calcium carbonate (CaCO3) in #62 by r²SCAN -> conduction-band effective mass 1.31 mₑ
Hf2Sn2S3Se5 in Cm, sheet, 2 layers by r2SCAN+rVV10 -> conduction-band effective mass 0.63 mₑ